Simulation summary

GW (G₀W₀@r2SCAN) run on PbLuInS4 (Pnma), start: r²SCAN finished: calculated E_g = 2.5 eV
r2SCAN run on half-Heusler LiMgSb finished: static dielectric constant = 24
G0W0 with spin-orbit coupling run on BaPb2S3 (#71) finished: calculated E_g = 1.8 eV
r2SCAN+rVV10, averaged at 300 K run on VSbO5 (#11) finished: average effective mass of holes = 5.20 m_0
vdW-DF-cx run on Mo2CClF (#156) finished: crystal density = 5.98 g/cc, ΔE vs. competing phases = 211 meV/atom
r2SCAN+rVV10 with independent particles and HSE06's gap, at long wavelengths run on Ca4SbCl5 (#12) finished: independent-particle birefringence Δn in the long-wavelength limit = 0.103, static refractive index in the independent-particle approximation = 1.99
r2SCAN+rVV10 run on LiSr2MnH6 (#164) finished: cell volume per atom = 10 A^3/atom
HSE06 run on Pb2O(SeO3) (#12) finished: calculated E_g = 3.7 eV
isotropic Eliashberg theory in r2SCAN run on CaCuSi (P-6m2) finished: superconducting critical temperature T_c (isotropic Migdal–Eliashberg, r2SCAN) = 0.1 K
PBE run on NbIrB (#62) finished: cell volume per atom = 13 A^3/atom
a learned potential, which relaxed it where DFT didn't run on ScNbO4 (#13) finished: equilibrium volume predicted by a machine-learned interatomic potential = 13.01 A^3/atom, formation energy from geometry optimization with a machine learning interatomic potential alone = -3.360 eV per atom, MLIP E_hull (MLIP-relaxed structure) = 34 meV/atom
HSE06 run on MgAsSe2I (#12) finished: calculated E_g = 1.4 eV